First-principles data

At the HSE level, wurtzite AlN with 8.33% Mg and 8.33% Si on the cation sublattice (stress-free, one quasi-random Al40Mg4Si4N48 cell) (remark: this method missed its lab check) shows a calculated Eg (counting any defect levels) of 4.97 eV.
At the ωB97M-V//r²SCAN+rVV10 level, Mn2(CO)10 on hydroxylated α-Al2O3(0001) with 15.3 bridging OH per nm² (coverage 0.73 per nm², intact) (remark: not checked against measurements) shows an energy of adsorption, negative when adsorption is favorable of -0.67 eV.
At the RPBE level, a 3-atom Mn cluster on bare TiN(100) (lowest form found, unreacted with the surface) (remark: the same calculation in r2SCAN+rVV10 missed its lab check) shows an Eb = [n E_adatom/slab − E_cluster/slab − (n − 1) E_slab]/n of 0.68 eV, a binding energy of one atom to the rest of the adsorbed cluster, relative to an isolated adatom (positive if bound) of 1.09 eV and a mean adsorption energy per atom relative to free atoms (positive = exothermic) of 1.70 eV.
At the detailed balance with unit sticking on optB88-vdW//rev-vdW-DF2 level, adsorbed SiCl2I2 on silicon-terminated MoSi2(10-11) (hexagonal polymorph) (remark: the same calculation in rev-vdW-DF2 missed its lab check on binding energies) shows a log10(k_des/s⁻¹) at 200 °C of 9.8, a log10(k_des/s⁻¹) at 300 °C of 11.0 and a log10(k_des/s⁻¹) at 400 °C of 11.8.
According to RPBE//r²SCAN+rVV10, the reaction 1/2 Cl2(g) → Cl(surface) on Cl-covered GaAs(110) at a coverage of 1.5 Cl atoms/nm², starting from the clean surface (1.35 nm² cell) (remark: r2SCAN+rVV10 missed its lab check on metals) has a mean reaction energy between zero coverage and this coverage of -1.28 eV.
According to PBEsol + Boltzmann transport, the (100) surface of body-centered cubic molybdenum with 8.2 nitrogen atoms per square nanometer randomly deposited and then annealed (mean of 2 samples, 159 Å² surface cell) (remark: the same calculation in r2SCAN missed its lab check; the bare face reconstructs in this cell) has a diffusivity of surface scattering, 1 - p (0 if perfectly specular) of 0.658 and a thickness-normalised excess resistivity Δρ·d for one surface of a thick film of 8.07 μΩ cm nm.
According to HSE06 ΔSCF on r²SCAN+rVV10 geometries, an N atom (bonded to 2 C and Zr, and to Hf of the surface; one of 2 alike) of intact adsorbed Zr(NMe2)4 on surface-hydroxylated m-HfO2(-111) (2.3 OH_t and 2.3 OH_br per nm²) (coverage 0.76 per nm²) (remark: its lab check passed, but had no case like this; at best metastable, as a reacted form is lower) has a binding energy Eb of the nitrogen 1s level with respect to the vacuum level of the surface without adsorbates (calibrated to one measured line) of 402.84 eV.
According to PBEsol on HSE06 geometries, Mg on Ti's site in anatase TiO2 [I41/amd] (charge -1, spin 1/2, about C2v symmetry, nucleus: O with 3 Ti at 1.93 to 1.99 Å, 2.71 Å from the atom with the most spin, mean of 4 alike) (remark: this charge is never the stable one) has an isotropic hyperfine interaction with the oxygen-17 nucleus of -7.40 MHz, a ¹⁷O anisotropic hfi parameter (A∥ − a)/2 of -10.1 MHz, an e²qQ/h for ¹⁷O of -1.09 MHz and a Voronoi spin population of the atom of 0.064 electrons.
According to HISS, an N vacancy near the interface of Al2O3 on GaN(0001) (0.9 Å into the GaN from interface 2, the N face, (000-1), of GaN against Al2O3, at a site bonded to 1 Al + 3 Ga, Fermi level at the VBM of GaN, against N2 molecules) (remark: one site in one model; not checked against measurements) has a formation energy, charge state +2 of -1.11 eV, a formation energy, charge state +1 of 0.04 eV, a formation energy, charge state 0 of 3.93 eV and a formation energy, charge state -1 of 8.30 eV.
According to LAK + Boltzmann transport with a constant relaxation time, Li2AuGe [F-43m] (r2SCAN structure) (remark: the same calculation in r2SCAN missed its lab check on Hall coefficients for a constant mean free path) has an ordinary low-field Hall coefficient RH at 295 K (negative for electrons) of 1.91 ×10⁻¹⁰ m³/C.
At the CCSD(T)//ωB97X-D3(BJ) level, the dissociation of Ti(SiH3)Cl3 into Ti(SiH3)Cl2 and Cl in the gas phase (remark: not checked against measurements; some of this molecule's thresholds have a large triples correction) shows a D_0 of 4.44 eV.
At the r²SCAN+rVV10 level, one Au atom on substrate-free monolayer 1H-WSe2 with one vacant W site (remark: not checked against measurements; leaving the opening costs more) shows a cross-layer diffusion barrier from the global-minimum site of 0.25 eV.